Computed values

Within rev-vdW-DF2, Al(iPr-amd)(C2H5) adsorbed on Al-terminated Ni2Al3(10-11) (iPr-amd: N,N'-diisopropylacetamidinate) is found to have a max. C-N bond length (adsorbate) of 1.57 Å.